Q: What does PBEsol give for the band of the O-H stretch of OH bonded to Si (3 modes per cell) at the reacting site before the step O-H* + SiPh(OMe)3 → O-SiPh(OMe)2* + MeOH on (101)-oriented alpha-cristobalite SiO2 with 4.9 Q3 Si-OH surface sites per nm² (lateral cell size 1.6 nm²) (remark: not checked against measurements)?
A: The surface-normal component of the infrared intensity per cell is 4.4 km/mol.

Q: What does r2SCAN+rVV10 give for wz-Al0.75Sc0.25N:Zn,Zr with 2.08% Zn and 2.08% Zr as percentages of all cation sites (cell and ions relaxed to zero stress, single Al34Sc12ZrZnN48 SQS cell)?
A: The (Z*11 + Z*22)/2 of Al, mean, with axis 3 along c is 2.61 e, the mean c-axis Born effective charge of Al is 2.73 e, the (Z*11 + Z*22)/2 of Sc, mean, with axis 3 along c is 3.01 e, the mean c-axis Born effective charge of Sc is 3.27 e, the (Z*11 + Z*22)/2 of Zn, mean, with axis 3 along c is 1.81 e and the mean c-axis Born effective charge of Zn is 1.90 e.

Q: What does ωB97X-D3(BJ) give for gaseous TiCl4(OMe2)⁺ (doublet, cation of: tetrachloro(dimethyl ether)titanium)?
A: The shortest Ti–Cl bond length (central atom to ligand) is 2.125 Å, the longest centre–ligand distance r_max(Ti–Cl) is 2.325 Å, the distance between Ti and O is 2.018 Å, the smallest angle subtended at titanium by two bonded chlorine atoms is 66 deg, the max. bond angle Cl-Ti-Cl is 124 deg and the smallest Cl–Ti–O bond angle is 86 deg.

Q: What does HSE06 on r2SCAN geometries give for an O atom (bonded to 1 In, 2 Ga and 1 Zn at 1.90 to 2.18 Å) in a-InGaZnO4 cooled at a rate of 3 × 10¹² K/s (pristine structure from quench run 1) (remark: such values missed their lab check; a learned potential made the glass)?
A: The ¹⁷O QCC (C_Q) is -2.58 MHz.

Task: estimate the ωB97X-D3(BJ) result for gaseous InMeI⁺ (singlet, cation of: iodo(methyl)indium).
Answer: distance between In and C 2.090 Å, distance between In and I 2.506 Å and C-In-I bond angle 180 deg

Task: estimate the r2SCAN+rVV10 result for Nb (remark: has imaginary modes).
Answer: relaxed volume difference with respect to the rev-vdW-DF2 value 0.2 %

Task: estimate the HISS result for a substitutional Cu impurity (Cu_Ge) in Ge (spin-polarized, total moment 1 μB at charge state -2 and 0 μB at charge state -3) (remark: such values missed their lab check).
Answer: emission FWHM at 0 K for electron capture in charge state -2 0.09 eV and free-to-bound emission linewidth at 0 K (hole capture in charge state -3) 0.08 eV

Q: What does PBEsol (partly with r2SCAN force constants) + T-matrix and Boltzmann transport give for Be on B's site in cubic BAs in F-43m (charge -1, no free-carrier scattering, 1e20 defects/cm³) (remark: the same calculation in r2SCAN missed its lab check on dopants that give free carriers)?
A: The drop in κ_lat at T = 300 K is 77 % and the thermal resistivity increment ΔW (300 K) is 2.7 m K/kW.

Task: estimate the r2SCAN result for an O atom (neighbours Zn at 2.05 Å (which has 4 O), In at 2.15 Å (6 O), In at 2.17 Å (6 O), In at 2.20 Å (3 O); 3.39 Å from the defect) at an O vacancy (charge 0; the missing O was bonded to 1 In and 2 Ga; nearest metals In at 1.5 Å, Ga at 1.7 Å, Ga at 2.8 Å, Zn at 3.2 Å and Zn at 3.3 Å) in amorphous indium gallium zinc oxide with an atomic ratio of In:Ga:Zn = 2:1:1 (remark: not checked against measurements; a learned potential made the glass; with the core hole its sign may differ).
Answer: O 1s binding energy shift in the initial-state approximation, relative to the O mean in the pristine film 0.00 eV and change in the atom's initial-state O 1s binding energy on introducing the defect 0.34 eV

Q: What does ωB97M-V//ωB97X-D3(BJ) give for the gas-phase dissociative electron attachment e⁻ + BH2(SiMe3) → BH2⁻ + SiMe3 (remark: not checked against measurements; a ground state's spin is unsure)?
A: The 0 K thermochemical threshold energy is 3.53 eV.

Q: What does LAK give for Cl on O's site in a stack of monoclinic HfO2(001) between Ti3AlC(001) electrodes (8.8 Å from the electrode's outer plane at interface 1, in the monoclinic HfO2, at a site bonded to 3 Hf, 7.5×10¹³ per cm²) (remark: one site in one model; unstable Bader basins)?
A: The defect-induced gain in Bader electrons of the electrode is 0.12 and the QTAIM atomic charge of Cl is -0.72 e.

Q: What does rev-vdW-DF2 give for the step with initial state cyclo[CCCHCHCHCH]* and final state CHCHCHCHCC* on Mo (111) (remark: not checked against measurements)?
A: The reaction energy for separately adsorbed reactants and products is -0.24 eV.

Task: estimate the PBE0-D3(BJ) result for the gas-phase reaction GeCpMe3 → GeCpMe2 + Me.
Answer: R(Ge-C_LG) in the reactant, LG = leaving group 1.951 Å, cumulative Wiberg-Mayer bond order of the leaving ligand to the remaining fragment 0.91, relaxed stretching force constant of the bond being broken 256 N/m, atoms-in-molecules (AIM) charge on the leaving ligand in the reactant -0.39 e and vertical electronic dissociation energy (unrelaxed fragments) 373 kJ/mol

Task: estimate the RPBE result for V_Co-mediated Si_Co diffusion in alpha-Co (path: the lowest for long-range travel within one plane).
Answer: diffusion energy barrier 0.68 eV

Task: estimate the DD-r2SCAN result for a vacancy of O in monoclinic HfO2 in P21/c (on the O site with 4 Hf neighbours at a mean 2.20 Å, net spin 0 μB at charge 0 and 1 μB at charge -1) (remark: the host also self-traps holes; such values missed their lab check).
Answer: vertical transition energy for radiative hole capture, initial charge state -1 4.98 eV and vertical photoionization energy for hole emission from charge state 0 6.57 eV

Task: estimate the transition-state theory on optB88-vdW//r2SCAN+rVV10 result for the reaction N-H* + PH2(tBu) → N-PH(tBu)* + H2 (PH2(tBu) = (tert-butyl)phosphine) on NH2/OH/NH-terminated amorphous Si2N2O (1.7, 3.4 and 3.4 groups/nm², respectively) (surface cell area 1.18 nm², p = 10 Pa) (remark: r2SCAN+rVV10 missed its lab check on sticking probabilities; its edge-sharing tetrahedra may be unusually reactive; one patch of a glass that a learned potential made; the slab has a lower form; with estimated vibrations).
Answer: log10(k/s⁻¹) from the adsorbed state at 250 °C -9.9

Task: estimate the ωB97M-V/SMD//B3LYP-D4 result for the first transition state in the aqueous cleavage of the Si-N bond of Si(NH2)2(OH)-N(SiH3)2 (a cluster model of silicon nitride) by acid hydrolysis with H3O⁺ (3 further explicit waters, etchant at 1 mol/L, associative path; at this point: Si-O forms).
Answer: WBI of the Si–N bond to the leaving group 0.77, IAO-derived charge of the silicon center 1.79 e, q_IAO(leaving N) -1.33 e and Wiberg bond index of the forming Si–O bond 0.13

Q: What does r2SCAN give for Al-site Rh (Rh_Al) in B2 AlNi (remark: not checked against measurements)?
A: The relaxation volume is 1.3 Å3, the slope of the defect formation energy versus biaxial strain in the (001) plane (tensile positive) is -10 meV/% and the ∂E_form/∂ε for [100] uniaxial loading with free lateral relaxation, tensile strain positive is -3 meV/%.

Task: estimate the PBEsol result for the band of the rock of NH2 bonded to Al and N (mixed with the twist of NH2 bonded to Al and N; one mode per cell) at the reacting site after the step N2H4(g) → N2H3* + H* (at two bonded surface atoms (bare Al and bare N)) on clean AlN(10-10) (lateral cell size 1.2 nm²) (remark: not checked against measurements; the product may have lower forms).
Answer: surface-normal component of the infrared intensity per cell 0.1 km/mol

Task: estimate the ωB97M-V/SMD//B3LYP-D4 result for the first intermediate in silicon nitride wet etching, modeled as aqueous Si-N hydrolysis of the Si(NH2)(OH)2-N(SiH3)2 cluster with assistance from H3PO4 (3 further explicit waters, etchant at 1 mol/L, associative path; at this point: adduct).
Answer: WBI of the Si–N bond to the leaving group 0.70, IAO-derived charge of the silicon center 1.81 e and q_IAO(leaving N) -1.34 e

Task: estimate the PBE0-D3(BJ)//ωB97X-D3(BJ) result for Br⁺ fragment ion production via e⁻ + InF2Br → InF2 + Br⁺ + 2e⁻ in the gas phase (remark: not checked against measurements).
Answer: 0 K thermochemical threshold energy 14.83 eV

Task: estimate the r2SCAN result for nitrogen incorporated in place of oxygen in an amorphous oxide of In, Ga and Zn in the atomic ratio 4:1:1 (O position, pre-defect bond distances (Å): 1.98 (Ga), 2.05 (Zn), 2.11 (In), 2.21 (In), EC − EF = 0, ref. ½N2 and ½O2) (remark: a learned potential made the glass; not checked against measurements, and a related check on crystals missed; one site in one model; may include the glass's own relaxation).
Answer: charged-state formation energy (q = -1) 4.19 eV

Task: estimate the scalar-relativistic MP2 result for the isolated neutral Li–Nb diatomic system (lowest electronic state found, head-on collision, vs. center-of-mass energy) (remark: not checked against measurements).
Answer: distance of closest approach at 1000 eV 0.3138 Å and distance of closest approach at 3000 eV 0.1803 Å

Q: What does r2SCAN + SOC + Boltzmann transport with a constant mean free path give for LuRuGe in Pnma (r2SCAN structure, axes b < a < c) (remark: not checked against measurements)?
A: The three-axis average of the transverse orbital MR at a field-mean free path product of 100 T nm is 2.0 %, the three-axis average of the transverse orbital MR at a field-mean free path product of 1000 T nm is 51 %, the orbital Δρ/ρ (B ∥ I, three-axis average, Bℓ = 100 T nm) is 0.69 % and the orbital Δρ/ρ (B ∥ I, three-axis average, Bℓ = 1000 T nm) is 16 %.

Task: estimate the PBEsol result for a (01-16)-oriented Ti surface in P6_3/mmc, No. 194 (vicinal to (0001), no surface reconstruction) (remark: not checked against measurements).
Answer: surface energy per unit area 2.25 J/m^2
In the lab, Ti (phase not stated) shows a mean surface energy of 1.7 J/m² (high temperature, printed temperature unit doubtful).

Task: estimate the rev-vdW-DF2 result for the Ta_Mo defect 4.1 Å beneath the Si-terminated (110) surface of Mo3Si.
Answer: height of Ta relative to the top atomic plane of the clean surface -4.07 Å, Δr(Ta) relative to the lattice site 0.02 Å, Ta–Mo nearest-neighbour distance 2.47 Å, Ta–Si nearest-neighbour distance 2.74 Å, Ta Bader charge 0.69 e and maximum atomic displacement d_max in the host 0.05 Å

Task: estimate the rev-vdW-DF2//r2SCAN+rVV10 result for the reaction MoCl5 → MoCl4* + Cl* at a full inhibitor layer of aniline (bound by aniline → C6H6N* + ½ H2; 4.5 per nm²), less one molecule per cell, on clean TiN(100) surface (lateral cell area: 1.78 nm²) (remark: not checked against measurements).
Answer: energy of the adsorbed products relative to the separated reactants -3.85 eV

Task: estimate the optB88-vdW//rev-vdW-DF2 result for the surface reaction CH2CH(O)CHC* + O* ⟶ CHCH(O)CHC* + OH* on the Ir(111) slab (remark: the same calculation in rev-vdW-DF2 missed its lab check; a much lower path may exist).
Answer: transition-state energy relative to the separately adsorbed reactants 1.53 eV

Task: estimate the RPBE on r2SCAN+rVV10 geometries result for a single Ta atom on unsupported monolayer hexagonal BN with one B vacancy at 6% equibiaxial tensile strain (remark: not checked against measurements).
Answer: ΔE‡ for passage through the sheet, relative to the landing site 0.08 eV

Q: What does optB88-vdW//rev-vdW-DF2 give for the elementary reaction NH3* + I* → NH2* + HI* on ε-TaN(10-11) with N termination (remark: not checked against measurements)?
A: The reaction energy for separately adsorbed reactants and products is 1.28 eV.

Task: estimate the r2SCAN+rVV10 result for HfO2:(Gd,Ta) in the polar Pca2₁ phase, on 12.5% and 12.5% of cation sites respectively (stress-free cell, one SQS of composition Hf24Gd4Ta4O64, uniform +P to -P reversal, polar ↔ spacer layers) (remark: another path to the same state is lower; 4f levels left out).
Answer: V‡ per cation site 35.75 Å3 and theoretical band-gap energy (at the transition state) 4.60 eV

Q: What does PW6B95-D3(BJ)//ωB97X-D3(BJ) give for gaseous Mo(OSiH2OSiH2OH)(N(CH3)2)3?
A: The singlet–triplet energy difference (triplet minus singlet) is 21.0 kJ/mol.